Simulation summary

CoCl$_2$(ads) → CoCl(ads) + Cl(ads) on the Co(0001) surface by r2SCAN+rVV10//rev-vdW-DF2 (remark: the same calculation in rev-vdW-DF2 missed its lab check; it probably has a faster way to split) => activation energy from the adsorbed reactant 0.10 eV, E$_{TS}$ relative to the gas-phase reactant -3.01 eV
reaction AlH2(acac)* → AlH(acac)* + H* on Ru(0001), acac: acetylacetonate by RPBE//rev-vdW-DF2 => activation energy from the adsorbed reactant 0.08 eV, E$_{TS}$ relative to the gas-phase reactant -2.09 eV
reaction Ru(dmbd)(CO)* → Ru(dmbd)* + CO* on Ru/Si-terminated CsCl-type RuSi(110), dmbd: 2,3-dimethylbutadiene by RPBE//rev-vdW-DF2 => activation energy from the adsorbed reactant 0.70 eV
CH$_3$CH(CH$_3$)OH(ads) → CH$_3$CH(CH$_2$)OH(ads) + H(ads) on the Cu(111) surface by optB88-vdW//rev-vdW-DF2 (remark: the same calculation in rev-vdW-DF2 missed its lab check) => activation energy from the adsorbed reactant 1.57 eV, E$_{TS}$ relative to the gas-phase reactant 0.95 eV
elementary step SiH$_2$F* → SiHF* + H* on Si-terminated MoSi$_2$(10-11) (hexagonal phase) by RPBE//rev-vdW-DF2 (remark: the surface itself rearranges; a pose with a barely broken bond is lower; the top lies below the separated reactants or products) => activation energy from the adsorbed reactant -0.06 eV
HCOOH(ads) → CHOH(ads) + O(ads) on the Ir(211) surface by RPBE//rev-vdW-DF2 => activation energy from the adsorbed reactant 0.87 eV, E$_{TS}$ relative to the gas-phase reactant 0.40 eV
CH$_2$NC_ad → CHNC_ad + H_ad on δ-Ni$_2$Si (100) (Ni-terminated, axes b < a < c) by optB88-vdW//rev-vdW-DF2 (remark: the same calculation in rev-vdW-DF2 missed its lab check) => activation energy from the adsorbed reactant 0.87 eV
CHCHCC* dissociation into C$_2$H$_2$* and C2* on Mo(321) by optB88-vdW//rev-vdW-DF2 (remark: the same calculation in rev-vdW-DF2 missed its lab check) => activation energy from the adsorbed reactant 0.89 eV
reaction Ni(iPr-amd)* → Ni* + iPr-amd* on Si-terminated NiSi2(111), iPr-amd: N,N'-diisopropylacetamidinate by r2SCAN+rVV10//rev-vdW-DF2 (remark: the same calculation in rev-vdW-DF2 missed its lab check; the surface itself rearranges; the barrier may be too low, as DFT didn't follow the whole path) => activation energy from the adsorbed reactant 1.69 eV
CH$_3$CH$_2$CH$_3$* dissociation to CH$_3$CH$_2$CH$_2$* + H* over ε-TaN(10-11) with N termination by r2SCAN+rVV10//rev-vdW-DF2 (remark: the same calculation in rev-vdW-DF2 missed its lab check) => activation energy from the adsorbed reactant 0.40 eV, E$_{TS}$ relative to the gas-phase reactant -0.41 eV
SiHOC(CH$_3$)(CHC(CH$_3$)(O))* → SiH* + acac* on Rh(211), acac: acetylacetonate by RPBE//rev-vdW-DF2 (remark: a bond is so stretched that an adsorbate may be little more than its pieces) => activation energy from the adsorbed reactant 0.07 eV
the reaction SiClN(C(CH3)(NCH3))(CH3)* → SiN(C(CH3)(NCH3))(CH3)* + Cl* on Ni/Si-terminated NiSi(111) by r2SCAN+rVV10//rev-vdW-DF2 (remark: the same calculation in rev-vdW-DF2 missed its lab check; the surface itself rearranges) => activation energy from the adsorbed reactant 0.05 eV
the reaction Al(C2H5)3Cl* → Al(C2H5)3* + Cl* on Al/Sc-terminated Al3Sc(111) by r2SCAN+rVV10//rev-vdW-DF2 (remark: the same calculation in rev-vdW-DF2 missed its lab check; the barrier may be too low, as DFT didn't follow the whole path) => activation energy from the adsorbed reactant 0.15 eV
the reaction Ti(NH3)I* → TiI* + NH3* on N/Ti-terminated TiN(100) by r2SCAN+rVV10//rev-vdW-DF2 (remark: the same calculation in rev-vdW-DF2 missed its lab check) => activation energy from the adsorbed reactant 0.45 eV
decomposition of adsorbed cyclo[CH(SiH$_2$)CHCHCHCH] to adsorbed cyclo[CH(SiH)CHCHCHCH] and adsorbed H on Si-terminated RhSi(011) (MnP structure type, cell axes b < a < c) by rev-vdW-DF2 (remark: this method missed its lab check) => activation energy from the adsorbed reactant 0.50 eV
Ir(C$_2$H$_5$)(CO)$_3$(ads) → Ir(CO)$_3$(ads) + C$_2$H$_5$(ads) on mixed-terminated (Al/Ir) IrAl(110) by optB88-vdW//rev-vdW-DF2 (remark: the same calculation in rev-vdW-DF2 missed its lab check) => activation energy from the adsorbed reactant 1.25 eV